Computed values

When fluorine incorporated on the oxygen sublattice (F_O) (site 1 of 2) in tetragonal MoSn2O6 [P42/mnm] (1 in 24) is calculated with r²SCAN+D3(BJ), the cell spin magnetic moment is 9 μB and the largest atomic spin magnetic moment is 1.835 μB.
When the neutral aluminum vacancy (V_Al) (next to 10 Al) in triclinic LaFeAl11 [P-1] (26-atom cell, from the pure elements) is calculated with LDA (remark: doubtful: it includes the strain energy of another functional's geometry), the formation enthalpy is 0.3 eV.